When EuYAuTe3 in Cmcm is calculated with r²SCAN+rVV10, the field gradient Vzz (Eu) is -4.51 ×10²¹ V/m², the field gradient's asymmetry (Eu) is 0.14, the quadrupole coupling size (Eu) is 98.5 MHz, the highest NQR line (Eu) is 29.4 MHz, the field gradient Vzz (Y) is 2.28 ×10²¹ V/m² and the field gradient's asymmetry (Y) is 0.99. When AgGaP2Se6 in P-31c is calculated with r²SCAN+rVV10, the field gradient Vzz (Ag) is -1.99 ×10²¹ V/m², the field gradient's asymmetry (Ag) is 0.00, the field gradient Vzz (Ga) is -1.27 ×10²¹ V/m², the field gradient's asymmetry (Ga) is 0.00, the quadrupole coupling size (Ga) is 5.25 MHz and the highest NQR line (Ga) is 2.62 MHz.